{"formula": "InGaNAs", "sg": "Pmm2", "xc": "PBE", "density of electronic states g(E) within roughly 0.4 eV on either side of the Fermi level [states/eV per atom]": 0.216}
{"formula": "trigonal VNbZr₂Hf₂N₆", "sg": "P3m1", "case": "superlattice period 1 + 1", "xc": "PBEsol", "remark": "not the ground state", "density of electronic states g(E) within roughly 0.4 eV on either side of the Fermi level [states/eV per atom]": 0.456, "maximum atom-resolved spin moment [Bohr magnetons]": 0.071}